DFT results

compound, space group, theory, net magnetization [μB/atom]
Pd4Pt5Bi, I4/mmm, r2SCAN+rVV10, 0.00